## K$_3$Sc$_7$Zr$_3$S$_{15}$ [Cm, No. 8]
GGA-PBEsol results
formation energy per atom: -1.84 eV/atom

## TaNF$_2$ [P$\bar{6}$m2, No. 187]
r²SCAN+rVV10 results
formation energy per atom: -2.46 eV/atom

## Ca$_2$RuNbO$_6$ [P2$_1$/c, No. 14]
r²SCAN results
formation energy per atom: -2.68 eV/atom

## K$_{12}$Hg$_2$AsTe$_5$ [R$\bar{3}$m, No. 166]
r²SCAN+rVV10 results
formation energy per atom: -1.00 eV/atom

## RbGe$_2$SiP$_3$ [Pmc2$_1$, No. 26]
HSEsol results
formation energy per atom: -0.28 eV/atom

## FeCoB [Ima2, No. 46]
r²SCAN results
formation energy per atom: -0.23 eV/atom

## FeAl3Si2 [Pbcn]
r²SCAN results
formation energy per atom: -0.15 eV/atom

## BeV$_2$O$_6$ [C2/c, No. 15]
r²SCAN+U results
formation energy per atom: -2.46 eV/atom

## AlSbO$_3$ [R$\bar{3}$, No. 148]
vdW-DF3-opt2 results
formation energy per atom: -2.34 eV/atom

## Ag16InB15O32 [P1]
r²SCANh results
formation energy per atom: -1.59 eV/atom

## Cs$_2$Sb$_3$As$_3$Te [P$\bar{1}$, No. 2]
r²SCAN+rVV10 results
formation energy per atom: -0.34 eV/atom

## Ni$_3$Al$_2$Sb$_2$ [R$\bar{3}$m, No. 166]
GGA-PBEsol results
formation energy per atom: -0.42 eV/atom

## Ba2HfTaO6 [Fm-3m]
r²SCAN results
formation energy per atom: -3.38 eV/atom

## W$_4$Te$_{11}$SeO$_{48}$ [P$\bar{1}$, No. 2]
r²SCANh results
formation energy per atom: -1.19 eV/atom

## K$_3$Hf$_6$N$_8$ [P$\bar{3}$1m, No. 162]
r²SCAN results
formation energy per atom: -1.47 eV/atom

## K$_2$PbS$_2$ [P31m, No. 157]
HSEsol results
formation energy per atom: -0.89 eV/atom

## CaAl$_2$O$_4$ [R$\bar{3}$m, No. 166]
r²SCAN results
formation energy per atom: -3.13 eV/atom
experimental value: CaAl2O4 (P21/c): formation enthalpy -556.18 kcal/mol (298 K)

## Sc3Zn3N [Fd-3m]
r²SCAN results
formation energy per atom: -0.92 eV/atom

## Cd2OS [I-42d]
r²SCAN results
formation energy per atom: -0.96 eV/atom

## MgPtO2(OH)2 [P21/c]
r²SCAN results
formation energy per atom: -1.44 eV/atom

## GeSiO$_4$ [C222$_1$, No. 20]
GGA-PBEsol results
formation energy per atom: -2.24 eV/atom

## CuNiMnO$_4$ [P4$_1$22, No. 91]
r²SCAN+U results
formation energy per atom: -1.38 eV/atom

## PtK2SiTe4 [I4/mcm]
r²SCAN+rVV10 results
formation energy per atom: -0.68 eV/atom

## TlCuIn$_2$S$_4$ [I$\bar{4}$2m, No. 121]
GGA-PBEsol results
formation energy per atom: -0.38 eV/atom

## Na$_4$Pb$_2$Si$_3$O$_{12}$ [R$\bar{3}$c, No. 167]
r²SCAN results
formation energy per atom: -2.15 eV/atom

## Ni$_4$Cu$_7$Zn [P6$_3$, No. 173]
r²SCAN results
formation energy per atom: -0.01 eV/atom

## Y2Ni4Al3 [Cmce]
r²SCAN results
formation energy per atom: -0.56 eV/atom

## CaSc$_2$Pt$_3$ [P4/mmm, No. 123]
r²SCAN results
formation energy per atom: -1.22 eV/atom

## GeSb$_4$Te$_4$ [P$\bar{3}$m1, No. 164]
r²SCAN+rVV10 results
formation energy per atom: -0.07 eV/atom

## CuC$_{12}$As$_4$N$_{12}$F$_{31}$ [P1, No. 1]
HSE06+D3 results
formation energy per atom: -1.22 eV/atom

## MgSb2S4 [C2/m]
r²SCAN results
formation energy per atom: -0.71 eV/atom

## Pt2Ge3 [Pnma]
r²SCAN results
formation energy per atom: -0.41 eV/atom